With PBE, we obtain for NbW$_{2}$TiO$_{8}$ (Pmmm) (+1% uniaxial strain along [010]) a mean atomic volume of 11.5 Å³/atom.
Calculations on SnSiO$_{4}$ (F222) (-2% biaxial strain in the (001) plane) with MACE-MPA-0 (machine-learned potential) yield a mean atomic volume of 17.5 Å³/atom.
Calculations on LiGeNO (Pca2$_{1}$) with MACE-MPA-0 (machine-learned potential) yield a mean atomic volume of 11.4 Å³/atom.
Calculations on ZrHf$_{3}$O$_{8}$ (P$\bar{4}$m2) (+2.4% biaxial strain in the (001) plane) with PBE yield a mean atomic volume of 11.8 Å³/atom.